bare w-ZnO(10-10), ordered monolayer of the sulfonic acid C10H5F17O3S (R-SO3H → RSO3* + H*, R = 1H,1H,2H,2H-perfluorodecyl, H* on a surface anion), packing density 1.99 molecules/nm², 1 per supercell / rev-vdW-DF2 (remark: this kind of calculation missed its lab check; such tilts were far too large) / tail-group tilt (from surface normal): 58 deg